## Re substitution at W paired with a neighbouring H adatom, free-standing 2D 2H-WSe2
dielectric-dependent range-separated hybrid r2SCAN results
stable charge state at midgap Fermi level: 0.00 e
upper end of the range of stable charges: 2 e
lower end of the range of stable charges: -1 e

## chromium atom replacing sulfur in a free-standing 2H-WS2 monolayer
r2SCAN+rVV10 results
stable charge state at midgap Fermi level: 0.00 e